Simulation summary

I2Pt2Se [I-4m2]
functional: r2SCAN+rVV10
density: 8.61 g/cm³
cohesive energy: 3.75 eV/atom

potassium hexafluorocobaltate(III) [P2/m]
functional: a learned potential, on a structure that the potential relaxed and DFT didn't
volume by a learned potential, on a structure that it relaxed and DFT didn't: 16.09 Å³ per atom
formation energy by a learned potential, on a structure that it relaxed and DFT didn't: -2.679 eV per atom
energy above rivals by a learned potential, on a structure that it relaxed and DFT didn't: 49 meV per atom

PbRbS3Tl3 [P21/m]
functional: DFT-HSE06
calculated least direct gap: 1.55 eV

AuBaNSr [Cmcm]
functional: r2SCAN+rVV10
formation energy: -0.8 eV per atom

BaRhSi [P4/nmm]
functional: optB86b-vdW
magnetic moment: 0.0 μB per atom

HgLaTl [P63mc]
functional: DFT-PBE
calculated band gap: 0.0 eV

Cl6FeNaTl2 [Fm-3m]
functional: r2SCAN+rVV10
formation energy: -1.4 eV per atom

chromium(II) fluoride [Immm]
functional: r2SCAN+U
calculated least direct gap: 2.75 eV

N2RbTa [I-42d]
functional: DFT-PBE
formation energy: -0.9 eV per atom

YTOS [I4/mmm]
functional: DFT-PBE
calculated least direct gap: 0.80 eV
experiment: band gap = 1.9 eV

FeMnO3 [P-1], start: HSE06
functional: spin-polarised G0W0@HSE06 (with PBE+U's spin-orbit coupling added)
band gap by G0W0 from HSE06 with spin-orbit coupling: 2.40 eV
splitting of the conduction edge between the spins by G0W0 from HSE06 with spin-orbit coupling: 1.90 eV
margin from the conduction edge up to the lowest empty d level by G0W0 from HSE06 with spin-orbit coupling: 0.00 eV

CuFeK2MnS4 [P4222]
functional: a study of an altermagnet's splitting in HSE06 (with r2SCAN's k-mesh correction)
mean altermagnetic splitting in HSE06: 0.059 eV